DFT results

We ran hybrid DFT (HSE06) on a substitutional W atom in diamond cubic elemental silicon (Fd-3m, cubic) (charge -1, spin 1/2, about D2d symmetry, nucleus: Si with 4 Si at 2.35 to 2.36 Å, 5.95 Å from the atom with the most spin, mean of 4 alike) (remark: the isotropic part lacks core polarization) and found that its eigenvalue of A(²⁹Si) closest to zero is -1.71 MHz, its ²⁹Si A-tensor principal component of second-largest magnitude is -1.82 MHz and its ²⁹Si A-tensor eigenvalue of greatest magnitude is -2.99 MHz.